DFT results

With PBEsol + Boltzmann transport with a constant mean free path, we obtain for HfGa2 (space group I41/amd, tetragonal) (r2SCAN structure) (remark: the same calculation in r2SCAN missed its lab check; a component's sign depends on the scattering that is assumed) an ordinary low-field Hall coefficient R_H for B ∥ a at 295 K (negative for electrons) of 0.063 ×10⁻¹⁰ m³/C, a normal Hall coefficient at 295 K in a weak magnetic field parallel to c (negative for n-type conduction) of 2.24 ×10⁻¹⁰ m³/C and an orientationally averaged weak-field ordinary Hall coefficient at 295 K of 0.790 ×10⁻¹⁰ m³/C. Calculations on the gas-phase reaction Al(MeCp) → Al + MeCp with RPBE//PBE0-D3(BJ) (remark: not checked against measurements) yield a ΔH_rxn at 298 K of 339.7 kJ mol⁻¹.